Computed values

* face-centered cubic Al(111)/orthorhombic LiC(101): r2SCAN+rVV10 with HSE06 band edges (remark: this method failed a lab check: a barrier's change between two metals on one substrate) Schottky barrier to the conduction band 0.433 eV, Schottky barrier to the valence band 4.21 eV
* Fm-3m Ni(111) on F-43m BP(111)B: r2SCAN+rVV10 with HSE06 band edges (remark: this method failed a lab check: a barrier's change between two metals on one substrate) Schottky barrier to the conduction band 0.918 eV, Schottky barrier to the valence band 1.03 eV
* Fm-3m Pt(100) on P213 FeSi(100): r2SCAN+rVV10 with HSE06 band edges (remark: this method failed a lab check: a barrier's change between two metals on one substrate) Schottky barrier to the conduction band 0.792 eV, Schottky barrier to the valence band 0.664 eV
* GaN covered by a-Ta<sub>0.8</sub>Ba<sub>0.2</sub>O<sub>2.2</sub>: r2SCAN with hybrid band edges (remark: a learned potential made the glass; this method failed a lab check: barrier for electrons) E<sub>c</sub>(insulator) - E<sub>c</sub>(semiconductor) 1.45 eV
* Ir(111) bonded to thortveitite-structured Sc<sub>2</sub>Si<sub>2</sub>O<sub>7</sub>(110): r2SCAN+rVV10 with HSE06 band edges Schottky barrier to the conduction band 2.46 eV
* RuAl(110) on Zr-ended SrZrO3(101) (orthorhombic perovskite structure): r2SCAN+rVV10 with HSE06 band edges Schottky barrier to the conduction band 2.30 eV
* tetragonal TiAl<sub>3</sub>(112)/monoclinic Ca<sub>3</sub>V<sub>2</sub>O<sub>8</sub>(201): r2SCAN+rVV10 with HSE06 band edges (remark: this method failed a lab check: a barrier's change between two metals on one substrate) Schottky barrier to the conduction band 0.910 eV, Schottky barrier to the valence band 4.09 eV
* cubic TiIr<sub>3</sub>(100)/sodalite-type Ca<sub>4</sub>Al<sub>6</sub>O<sub>13</sub>(100): r2SCAN+rVV10 with HSE06 band edges (remark: this method failed a lab check: a barrier's change between two metals on one substrate) Schottky barrier to the conduction band 1.30 eV, Schottky barrier to the valence band 4.30 eV
* Ni(001) bonded to ZrO<sub>2</sub>(−111) (baddeleyite type): r2SCAN+rVV10 with HSE06 band edges Schottky barrier to the conduction band 1.79 eV [expt.: Ni on ZrO2: Schottky barrier for electrons = 3.2 eV (ALD film on (100) Si, internal photoemission)]
* tetragonal Zr<sub>2</sub>Si(101)/tetragonal ZnGa<sub>2</sub>Se<sub>4</sub>(100): r2SCAN+rVV10 with HSE06 band edges (remark: this method failed a lab check: a barrier's change between two metals on one substrate) Schottky barrier to the conduction band 0.969 eV, Schottky barrier to the valence band 1.46 eV
* hexagonal MnAs(10-10)/orthorhombic LaOS(110): r2SCAN+rVV10 with HSE06 band edges (remark: this method failed a lab check: a barrier's change between two metals on one substrate) Schottky barrier to the conduction band 1.76 eV, Schottky barrier to the valence band 0.751 eV
* I4/mcm Cr5B3(001) on P-43m Cu3VSe4(100): r2SCAN+rVV10 with HSE06 band edges (remark: this method failed a lab check: a barrier's change between two metals on one substrate) Schottky barrier to the conduction band 0.648 eV, Schottky barrier to the valence band 1.05 eV
* YSi/InAlP<sub>2</sub>(001) stack: r2SCAN with HSE06 band edges (remark: this method failed a lab check: a barrier's change between two contacts on one III–V crystal; this method failed a lab check: a barrier's change between two nitrides or other such compounds on Si or Ge) Schottky barrier to the conduction band 0.903 eV, Schottky barrier to the valence band 1.33 eV
* Cu(111) bonded to fluorite-structured SrF<sub>2</sub>(111): r2SCAN+rVV10 with HSE06 band edges Schottky barrier to the conduction band 3.78 eV
* Cu3Au-type VIr<sub>3</sub>(110)/cubic Cu<sub>3</sub>VS<sub>4</sub>(110): r2SCAN+rVV10 with HSE06 band edges (remark: this method failed a lab check: a barrier's change between two metals on one substrate) Schottky barrier to the conduction band 0.431 eV, Schottky barrier to the valence band 1.57 eV
* trigonal SiTe<sub>2</sub>(10-10)/orthorhombic BaB<sub>2</sub>Se<sub>6</sub>(001): r2SCAN+rVV10 with HSE06 band edges (remark: this method failed a lab check: a barrier's change between two metals on one substrate) Schottky barrier to the conduction band 1.54 eV, Schottky barrier to the valence band 1.05 eV